compound	space group	system	method	remark	result
triclinic Ga2 S5 Te1	P1, triclinic	-	DFT-PBEsol	-	polycrystalline shear modulus in the Voigt-Reuss-Hill approximation 9.38 GPa; Young's modulus (Voigt–Reuss–Hill average) 24.39 GPa; highest Γ-point phonon frequency of the simulation cell 385.4 1/cm; Poisson's ratio (Voigt–Reuss–Hill average) 0.300; polycrystalline longitudinal sound velocity 3.065 km s⁻¹
tetragonal Hf5 Nb1 Rh4	P4/mmm, tetragonal	(110) surface plane, film thickness 7.0 Å	DFT-PBEsol	-	theoretical VBM–CBM gap 0.0 eV
triclinic Co1 F8 Mg2 Zn1	P-1, triclinic	-	DFT (r2SCAN)	-	magnetization M 0.2 μB per atom
hexagonal Au5 Lu3	P-62m, hexagonal	-	DFT (r2SCAN)	-	D(E) averaged from about 0.4 eV below to about 0.4 eV above EF 0.486 states/eV per atom; polycrystalline shear modulus in the Voigt-Reuss-Hill approximation 39.85 GPa; Young's modulus (Voigt–Reuss–Hill average) 106.7 GPa; single-crystal elastic constant C11 173.6 GPa; single-crystal elastic constant C12 98.79 GPa; single-crystal elastic constant C13 78.72 GPa
Mn2Ga2Se5	-	Si substituting for Ga in a sheet, 12.5% Si	hybrid DFT (HSE06)	not the ground state	D(E) averaged from about 0.4 eV below to about 0.4 eV above EF 0.099 states/eV per atom; spin polarization ratio near the Fermi energy -20.61 %; total spin moment per cell 39.68 Bohr magnetons; largest atomic spin magnetic moment 4.619 Bohr magnetons
tetragonal Fe1 Ir1 La1 Si2	I-4m2, tetragonal	-	DFT (r2SCAN)	-	a 4.099 Å; cell length c 10.14 Å
AuAgIn	I4mm	(110) surface, 15.2 Å film	MVS	-	D(E) averaged from about 0.2 eV below to about 0.2 eV above EF 0.283 states/eV per atom
tetragonal Al1 Zn7	I4/mmm, tetragonal	-	PET-MAD-S 1.6 (machine-learned potential)	-	single-crystal elastic constant C44 3.40 GPa; Poisson's ratio (Voigt–Reuss–Hill average) 0.414
hexagonal Mo3 S4 Te4 W1	P-6m2, hexagonal	neutral S vacancy (V_S) (next to 3 W), 48-atom cell, μi = μi(pure element)	PET-OMat-S (machine-learned potential)	doubtful: it includes the strain energy of another functional's geometry	defect formation enthalpy ΔHf 3.4 eV
hexagonal Ga1 Hf5 Sb3	P63/mcm, hexagonal	Pb incorporated on the Sb sublattice (Pb_Sb), on 1 of 12 sublattice sites	DFT (r2SCAN)	-	D(E) averaged from about 0.4 eV below to about 0.4 eV above EF 0.377 states/eV per atom
CaB2F8	C2/m	-	hybrid DFT (HSE06)	-	electron band mass 0.78 mₑ
AlB2-type zirconium diboride	-	-	SCAN	-	D(E) averaged from about 0.4 eV below to about 0.4 eV above EF 0.101 states/eV per atom